When monoclinic ZrTaCoNi₃ [Cm, no. 8] (Cm ordered phase, 33% dissimilar pairs) is calculated with PBEsol, the formation energy per atom is -0.32 eV/atom.
When orthorhombic Ni₂CoAl₃ [Cmmm, no. 65] is calculated with SevenNet-0 (machine-learned potential), the formation energy per atom is -0.67 eV/atom.
When orthorhombic Pt₃Ni₃Zn₂ [Pmmm, no. 47] is calculated with PBEsol, the formation energy per atom is -0.26 eV/atom.
When triclinic Sb₃As₅O₁₄ [P1̄, no. 2] is calculated with PBEsol, the formation energy per atom is -1.27 eV/atom.